Simulation summary

Compound & System & Method & Remark & Bader charge of C (with the core hole, counting its charge) [e] & Adsorbate's gain of Bader electrons with the core hole (which overstates the charge transfer) \\
\hline
silanol-terminated SiO2 (α-cristobalite, (101) face) with 4.9 single ≡Si–OH sites per nm² & C atom (in C6H19N3Sb; bonded to 3 H and N; C-N 1.45 Å; one of 4 alike) of reacted Sb(NMe2)3 (turned into C6H19N3Sb (with H from the slab, on O)), θ = 0.61 nm⁻² & r2SCAN on r2SCAN+rVV10 geometries & other products may be lower; less sure, as electrons probably drifted into a level that the hole pulls down & -0.72 & 0.09 \\